Computed values

gaseous Mn(OH), name: hydroxomanganese | ωB97X-D3(BJ) | Mn–O interatomic distance 1.841 angstrom
gaseous MnOF, name: fluorooxomanganese | ωB97X-D3(BJ) | Mn–O interatomic distance 1.771 angstrom | Mn–F interatomic distance 1.801 angstrom | θ_F-Mn-O 180 degrees
gaseous Mn(OH)2, name: dihydroxomanganese | ωB97X-D3(BJ) | central atom–ligand distance d(Mn–O) 1.830 angstrom | O–Mn–O angle 176 degrees
gaseous MnO2⁺, triplet, cation of: manganese dioxide | ωB97X-D3(BJ) (remark: a ground state's spin is unsure) | central atom–ligand distance d(Mn–O) 1.518 angstrom | O–Mn–O angle 123 degrees